Simulation summary

r2SCAN on r2SCAN+rVV10 geometries gives a Cl atom (bonded to Ge of the surface) of the adsorbed product of the step ZrCl4 → ZrCl3* + Cl* on clean Ge(100)-p(2×2) surface with asymmetric dimers (coverage 0.78 per nm²) (remark: the product may have lower forms) a ground-state QTAIM charge of Cl of -0.56 e, a Bader charge on Cl in the core-hole state, including the charge of the hole of 0.07 e and a Bader electrons gained by the adsorbate upon core-hole creation (overestimates the charge transfer) of 0.30.
r2SCAN on r2SCAN+rVV10 geometries predicts that a Cl atom (bonded to Mo; one of 2 alike) of intact adsorbed MoO2Cl2 on AlN(0001) with 0.75 F per top-layer Al atom (coverage 1.00 per nm²) (remark: the slab has an unscreened polarization field; a bond of the surface opens) has a ground-state QTAIM charge of Cl of -0.30 e and a range of initial-state Cl 2p3/2 core-level shifts among like atoms (max − min) of 0.29 eV.